{"formula": "the reaction Al(CH3CH(CH2)CH3)2(Me-amd)* → Al(CH3CH(CH2)CH3)2* + Me-amd* on Al-terminated RuAl(100)", "case": "Me-amd: N,N'-dimethylacetamidinate", "xc": "optB88-vdW//rev-vdW-DF2", "remark": "the same calculation in rev-vdW-DF2 missed its lab check; no saddle was found on the path", "energy of the proposed path's top above the adsorbed reactant [eV]": 0.10, "energy of the proposed path's top relative to the gas-phase reactant [eV]": -1.89}
{"formula": "reaction Ir(MeCp)(cod)* → Ir(cyclo[CCH2CH2CHCHCH2CH2CH])(MeCp)* + H* on Ir(111)", "case": "cod: 1,5-cyclooctadiene", "xc": "rev-vdW-DF2", "remark": "this method missed its lab check; no saddle was found on the path", "energy of the proposed path's top above the adsorbed reactant [eV]": 0.31, "energy of the proposed path's top relative to the gas-phase reactant [eV]": -0.98}
{"formula": "breakdown of RhH(PF3)2 already adsorbed on Al/Rh-terminated RhAl(110) into RhH(PF3)* and PF3*", "xc": "r2SCAN+rVV10//rev-vdW-DF2", "remark": "the same calculation in rev-vdW-DF2 missed its lab check; no saddle, as the path falls straight to the products", "energy of the proposed path's top above the adsorbed reactant [eV]": 0.62}
{"formula": "the reaction SiBr2CH3* → SiBrCH3* + Br* on Si-terminated tetragonal WSi2(112)", "xc": "r2SCAN+rVV10//rev-vdW-DF2", "remark": "the same calculation in rev-vdW-DF2 missed its lab check; no saddle, as the path falls straight to the products", "energy of the proposed path's top above the adsorbed reactant [eV]": 0.37}
{"formula": "the reaction AlHCl* → AlCl* + H* on Al-terminated γ-TiAl(110)", "xc": "r2SCAN+rVV10//rev-vdW-DF2", "remark": "the same calculation in rev-vdW-DF2 missed its lab check; no saddle was found on the path; the slab's lower magnetic state isn't used", "energy of the proposed path's top above the adsorbed reactant [eV]": 0.09}
{"formula": "the reaction SiH3OC(CH3)(CHC(CH3)(O))* → acac* + SiH3* on Rh(111)", "case": "acac: acetylacetonate", "xc": "optB88-vdW//rev-vdW-DF2", "remark": "the same calculation in rev-vdW-DF2 missed its lab check; a lower, chelated state may have been missed; the barrier may be far too high, as the path may not begin at the reactant's lowest pose; it probably has a faster way to split; no saddle was found on the path; a reactant or product has no intact minimum; further bonds break past the saddle", "energy of the proposed path's top above the adsorbed reactant [eV]": 0.82}
{"formula": "breakdown of CHCCCHCC already adsorbed on ruthenium (10-11) into CCCHCC* and CH*", "xc": "RPBE//rev-vdW-DF2", "remark": "no saddle, as the path falls straight to the products", "energy of the proposed path's top above the adsorbed reactant [eV]": 1.07}
{"formula": "reaction Mo(PF3)* → Mo* + PF3* on Si-terminated Mo3Si(110)", "xc": "r2SCAN+rVV10//rev-vdW-DF2", "remark": "the same calculation in rev-vdW-DF2 missed its lab check; no saddle was found on the path", "energy of the proposed path's top above the adsorbed reactant [eV]": 1.32}